According to r2SCAN on HSE06 geometries, C_B in BN (boron nitride) (F-43m) (charge 0, spin 1/2, about C3v symmetry, nucleus: N with 4 B at 1.55 to 1.57 Å, 2.95 Å from the atom with the most spin, mean of 3 alike) (remark: this charge is never the stable one; in a test radical the isotropic part was over 25% off the all-electron value) has an a_iso(¹⁴N) of 3.25 MHz and a nitrogen-14 anisotropic hyperfine parameter (A∥ − a)/2 of 0.15 MHz.

According to harmonic transition-state theory on rev-vdW-DF2, the reaction AlF* → Al* + F* on Ru(0001) (remark: this method missed its lab check on barriers) has a log10 of the forward rate coefficient in s⁻¹ at 200 °C of -6.8, a log10 of the forward rate coefficient in s⁻¹ at 300 °C of -3.5, a log10 of the forward rate coefficient in s⁻¹ at 400 °C of -1.1, a log10(k_rev/s⁻¹) at 300 °C, per site at unit coverages of 11.2 and a log10 of the reactive uptake coefficient per gas-surface collision at T = 300 °C of 0.0.

According to rev-vdW-DF2, the reaction Al(N(CH3)2)(CH3)2* → Al(N(CH3)2)(CH3)* + CH3* on Al/Sc-terminated Al3Sc(111) (remark: this method puts whole depositions too far uphill) has a reaction energy with each species adsorbed separately of -0.11 eV.

At the CCSD(T)//ωB97X-D3(BJ) level, gaseous CHClI2 (name: chlorodiiodomethane) (remark: not checked against measurements) shows an adiabatic IP (cation undergoes rearrangement) of 9.20 eV, an EA_v of 0.58 eV and an adiabatic electron affinity for forming the anion as weakly bound fragments of 1.50 eV.

At the HSE06 on r2SCAN geometries level, 4H-SiC (P63mc) with a substitutional N concentration of 1.0×10²¹/cm³ (2.08% of Si lattice sites) (periodic array of neutral dopants, site beside 4 C (hexagonal), at the undoped r2SCAN lattice, site symmetry 3m, no spin-orbit coupling) (remark: not checked against measurements; another form is close in energy, and other methods may prefer it) shows a folding-corrected conduction band slope dE/dk relative to the undoped band's, at the energy one electron per dopant would fill up to of 0.97, an unfolded conduction band (CB) weight at the Fermi level for an electron density equal to the dopant density of 94 %, a N character of the CB (at EF for 1 e⁻ per dopant) of 2.9 % and a fraction of the conduction band on the replaced host atom prior to doping, at the filling level for one electron per dopant of 1.5 %.

At the HSE06 on r2SCAN geometries level, an O atom (bonded to 2 In and 2 Zn; 3.63 Å from the defect) at an O vacancy (charge +2; the missing O was bonded to 2 In, 1 Ga and 1 Zn; nearest metals Zn at 2.0 Å, In at 2.3 Å, In at 2.4 Å, Ga at 2.5 Å and Ga at 2.7 Å) in amorphous In-Ga-Zn-O (In:Ga:Zn = 4:2:3) (remark: such values missed their lab check; a learned potential made the glass; the sign means little, as η is near 1) shows a ¹⁷O QCC (C_Q) of 3.11 MHz.

According to HSE06, polar orthorhombic (Pca21) Hf0.5Zr0.5O2 with In on 6.25% of the cation sites and Ta on 6.25% of the cation sites (stress-free, one quasi-random Hf14Zr14In2Ta2O64 cell) (remark: not checked against measurements) has a calculated bandgap energy (counting any defect levels) of 5.39 eV.

According to HSE06 on r2SCAN+rVV10 geometries, monoclinic (P21/c) Hf0.5Zr0.5O2 with Ge on 6.25% of the cation sites (clamped to the polar phase's (111) plane at +2% biaxial strain, in its own lowest orientation, one quasi-random Hf15Zr15Ge2O64 cell) (remark: not checked against measurements) has a calculated bandgap energy (counting any defect levels) of 5.25 eV.

At the CCSD(T)//ωB97X-D3(BJ) level, gaseous InMePh (name: methyl(phenyl)indium) (remark: not checked against measurements) shows a vertical ionization energy of 6.82 eV, an IE_ad of 5.81 eV, an EA_v of 1.15 eV, an adiabatic electron affinity of 1.63 eV and an anion vertical detachment energy of 1.91 eV.

At the r2SCAN + spin-orbit coupling level, BaPtP (P2_13) (r2SCAN structure) shows an average Fermi velocity of 2.83 ×10⁵ m/s.

At the r2SCAN+rVV10 level, Ar_i in ZB indium arsenide shows a Bader charge on Ar for defect charge state q = 0 of -0.14 e.

At the r2SCAN ΔSCF level, an O atom (neighbours In at 2.11 Å (which has 6 O), In at 2.12 Å (5 O), In at 2.25 Å (5 O), In at 2.26 Å (6 O)) in amorphous In-Ga oxide (In:Ga = 3:1) (defect-free, quenched sample 1) (remark: not checked against measurements; a learned potential made the glass) shows an O 1s core-level binding energy shift relative to the O average in the defect-free film of 0.19 eV.

At the PBEsol ΔSCF on r2SCAN+rVV10 geometries level, a Hf atom (bonded to 3 N and 5 C, and to N of the surface) of intact adsorbed HfCp(NMe2)3 on clean (100) facet of the cubic polymorph of TaN (distorted structure) (coverage 0.65 per nm²) (remark: not checked against measurements; the thin slab distorts; the surface is metastable, as it has a lower form; the slab is probably too thin, so it may be 0.4 eV off; a bond of the surface opens; less sure for a transition metal in a compound) shows a core-level Hf 4f7/2 binding-energy shift (relative to Hf bonded to 3 N and 5 C in gaseous HfCp(NMe2)3, after adding the adsorbate-free surface's work function) of -1.17 eV.

According to rev-vdW-DF2, an ordered monolayer of the phosphonic acid C6H6F9O3P (R-PO(OH)2 → RPO3H* + H*, R = 1H,1H,2H,2H-perfluorohexyl, H* on a surface anion) on bare monoclinic HfO2(-111) (2.29 molecules per nm², 1 per cell) (remark: this kind of calculation missed its lab check; protons moved, so the layer isn't quite the equation's product) has an adlayer thickness from the outermost atom of the uncoated surface to that of the adsorbates, disregarding hydrogen of 7.0 Å.

According to CCSD(T)//ωB97X-D3(BJ), the gas-phase dissociative ionization e⁻ + SiMe(SiH3) → Si(SiH3) + CH3⁺ + 2 e⁻ (remark: not checked against measurements) has a thermochemical reaction threshold ΔE(0 K) of 12.83 eV.

At the r2SCAN+rVV10 level, the reaction MoOF4 → MoOF3* + F* at a full inhibitor layer of bis(dimethylamino)dimethylsilane (bound by SiMe2(NMe2)2 + H* → SiC4H12N* + C2H7N; 1.8 per nm²) on amorphous Al2O3 surface bearing 7.2 OH groups per nm² (1.11 nm² cell) (remark: one patch of a glass that a learned potential made; the slab has a lower form) shows a transition-state Mo–O distance (reacting atoms) of 2.02 Å, a transition-state F–Al distance (reacting atoms) of 2.53 Å, a transition-state Mo–F distance (reacting atoms) of 1.96 Å and a transition-state O–Al distance (reacting atoms) of 1.89 Å.